We ran HSE06 on La4Au2O (I4/mmm) and found that its bulk elastic modulus is 70 GPa. We ran PET-MAD-S 1.6 (machine-learned potential) on In3BP3As (Amm2) and found that its bulk elastic modulus is 72 GPa.